Simulation summary

According to r2SCAN+rVV10 shifted to the HSE06 gap, NpSc3Tl4Se8 [R-3m] has a long-wavelength refractive index of 3.01, a high-frequency dielectric constant ε_∞ of 9.04, a refractive index at 589 nm of 2.97, a double refraction at long wavelengths of 0.032, a Δn(589 nm) of 0.679 and a threshold energy for direct absorption of 1 per micrometer of 1.22 eV. At the r2SCAN shifted to the HSE06 gap level, PtFr4S [P4/mmm] shows a long-wavelength refractive index of 2.17, a high-frequency dielectric constant ε_∞ of 4.72, a refractive index at 589 nm of 2.42, a double refraction at long wavelengths of 0.013, a Δn(589 nm) of 0.034 and a threshold energy for direct absorption of 1 per micrometer of 1.96 eV. According to r2SCAN+rVV10 shifted to the HSE06 gap, C5H6ClN3 [P2_1/c] has a long-wavelength refractive index of 1.77, a high-frequency dielectric constant ε_∞ of 3.12, a refractive index at 589 nm of 1.81, a double refraction at long wavelengths of 0.409, a Δn(589 nm) of 0.455 and an Abbe number of 24. At the r2SCAN+rVV10 shifted to the HSE06 gap level, MgCu2K2Cl6 [C2/m] shows a long-wavelength refractive index of 1.73, a high-frequency dielectric constant ε_∞ of 2.98, a refractive index at 589 nm of 1.76, a double refraction at long wavelengths of 0.038, a Δn(589 nm) of 0.037 and an Abbe number of 32. At the r2SCAN shifted to the HSE06 gap level, CaCs2P2O6 [R-3m] shows a long-wavelength refractive index of 1.72, a high-frequency dielectric constant ε_∞ of 2.94, a refractive index at 589 nm of 1.73, a double refraction at long wavelengths of 0.012, a Δn(589 nm) of 0.011 and an Abbe number of 60. At the r2SCAN+U+rVV10 shifted to the HSE06 gap level, RbMgMoCl6 [P312] shows a long-wavelength refractive index of 1.73, a high-frequency dielectric constant ε_∞ of 3.00, a refractive index at 589 nm of 1.77, a double refraction at long wavelengths of 0.017, a Δn(589 nm) of 0.021 and an Abbe number of 30. According to r2SCAN+U shifted to the HSE06 gap, CoV2O10P2 [P2_1/c] has a long-wavelength refractive index of 1.91, a high-frequency dielectric constant ε_∞ of 3.64, a refractive index at 589 nm of 1.96, a double refraction at long wavelengths of 0.231, a Δn(589 nm) of 0.263 and an Abbe number of 26. According to r2SCAN shifted to the HSE06 gap, IrSnCa2O6 [P2_1/c] has a long-wavelength refractive index of 2.45, a high-frequency dielectric constant ε_∞ of 6.02, a refractive index at 589 nm of 1.43, a double refraction at long wavelengths of 0.158, a Δn(589 nm) of 1.414 and a threshold energy for direct absorption of 1 per micrometer of 1.73 eV. At the r2SCAN shifted to the HSE06 gap level, BiRbF4 [Pmmn] shows a long-wavelength refractive index of 1.62, a high-frequency dielectric constant ε_∞ of 2.61, a refractive index at 589 nm of 1.64, a double refraction at long wavelengths of 0.016, a Δn(589 nm) of 0.017 and an Abbe number of 45. According to r2SCAN shifted to the HSE06 gap, AmCs4O6 [R-3c] has a long-wavelength refractive index of 1.95, a high-frequency dielectric constant ε_∞ of 3.81, a refractive index at 589 nm of 2.11, a double refraction at long wavelengths of 0.014, a Δn(589 nm) of 0.024 and a threshold energy for direct absorption of 1 per micrometer of 2.70 eV. At the r2SCAN shifted to the HSE06 gap level, Ba3MgSb2O9 [P63/mmc] shows a long-wavelength refractive index of 1.89, a high-frequency dielectric constant ε_∞ of 3.58, a refractive index at 589 nm of 1.92, a double refraction at long wavelengths of 0.010, a Δn(589 nm) of 0.011 and an Abbe number of 46. At the r2SCAN shifted to the HSE06 gap level, MgCa5S6 [C2/m] shows a long-wavelength refractive index of 2.14, a high-frequency dielectric constant ε_∞ of 4.59, a refractive index at 589 nm of 2.22, a double refraction at long wavelengths of 0.000, a Δn(589 nm) of 0.000 and an Abbe number of 21. According to r2SCAN shifted to the HSE06 gap, AlGdCO [R-3m] has a long-wavelength refractive index of 2.83, a high-frequency dielectric constant ε_∞ of 8.00, a refractive index at 589 nm of 3.06, a double refraction at long wavelengths of 0.277, a Δn(589 nm) of 0.299 and a threshold energy for direct absorption of 1 per micrometer of 1.33 eV. At the r2SCAN+rVV10 shifted to the HSE06 gap level, Hg3BrF [Imm2] shows a long-wavelength refractive index of 2.64, a high-frequency dielectric constant ε_∞ of 6.99, a refractive index at 589 nm of 2.86, a double refraction at long wavelengths of 1.138, a Δn(589 nm) of 1.289 and a threshold energy for direct absorption of 1 per micrometer of 1.54 eV. At the r2SCAN shifted to the HSE06 gap+SOC level, TlHgAt [P4/nmm] shows a long-wavelength refractive index of 3.59, a high-frequency dielectric constant ε_∞ of 12.9, a refractive index at 589 nm of 4.42, a double refraction at long wavelengths of 0.028, a Δn(589 nm) of 0.162 and a threshold energy for direct absorption of 1 per micrometer of 1.32 eV. At the r2SCAN shifted to the HSE06 gap level, Ca3MgO4 [Cmmm] shows a long-wavelength refractive index of 1.81, a high-frequency dielectric constant ε_∞ of 3.26, a refractive index at 589 nm of 1.83, a double refraction at long wavelengths of 0.002, a Δn(589 nm) of 0.002 and an Abbe number of 46. According to r2SCAN+rVV10 shifted to the HSE06 gap, LaTlSiS4 [P2_1] has a long-wavelength refractive index of 2.39, a high-frequency dielectric constant ε_∞ of 5.71, a refractive index at 589 nm of 2.51, a double refraction at long wavelengths of 0.042, a Δn(589 nm) of 0.047 and an Abbe number of 16. At the r2SCAN shifted to the HSE06 gap level, CuLi3O2F2 [Cmmm] shows a long-wavelength refractive index of 1.87, a high-frequency dielectric constant ε_∞ of 3.48, a refractive index at 589 nm of 1.94, a double refraction at long wavelengths of 0.568, a Δn(589 nm) of 0.671 and an Abbe number of 15. At the r2SCAN shifted to the HSE06 gap level, Ce2OS2 [Pnma] shows a long-wavelength refractive index of 2.24, a high-frequency dielectric constant ε_∞ of 5.03, a refractive index at 589 nm of 2.35, a double refraction at long wavelengths of 0.106, a Δn(589 nm) of 0.144 and a threshold energy for direct absorption of 1 per micrometer of 2.47 eV. According to r2SCAN shifted to the HSE06 gap, LiBi3S5 [C2/m] has a long-wavelength refractive index of 3.34, a high-frequency dielectric constant ε_∞ of 11.2, a refractive index at 589 nm of 4.13, a double refraction at long wavelengths of 0.245, a Δn(589 nm) of 0.535 and a threshold energy for direct absorption of 1 per micrometer of 1.92 eV. At the r2SCAN+rVV10 shifted to the HSE06 gap level, BiHSe2O6 [Cmc2_1] shows a long-wavelength refractive index of 1.86, a high-frequency dielectric constant ε_∞ of 3.47, a refractive index at 589 nm of 1.90, a double refraction at long wavelengths of 0.129, a Δn(589 nm) of 0.142 and an Abbe number of 30. At the r2SCAN shifted to the HSE06 gap+SOC level, HgPoI [C2/m] shows a long-wavelength refractive index of 3.44, a high-frequency dielectric constant ε_∞ of 11.9, a refractive index at 589 nm of 3.41, a double refraction at long wavelengths of 1.086, a Δn(589 nm) of 1.692 and a threshold energy for direct absorption of 1 per micrometer of 0.87 eV. At the r2SCAN shifted to the HSE06 gap level, Ba3Ti3O6(BO3)2 [P-62m] shows a long-wavelength refractive index of 2.05, a high-frequency dielectric constant ε_∞ of 4.20, a refractive index at 589 nm of 2.11, a double refraction at long wavelengths of 0.129, a Δn(589 nm) of 0.156 and an Abbe number of 24. At the r2SCAN+rVV10 shifted to the HSE06 gap level, C13H12N4O2S2 [P-1] shows a long-wavelength refractive index of 1.85, a high-frequency dielectric constant ε_∞ of 3.40, a refractive index at 589 nm of 1.90, a double refraction at long wavelengths of 0.296, a Δn(589 nm) of 0.340 and an Abbe number of 21.